HSE06 run on Fe3O2(PO4)2 [P21/c] finished: largest sphere-integrated Fe moment magnitude = 3.97 μ_B, largest sphere-integrated O moment magnitude = 0.10 μ_B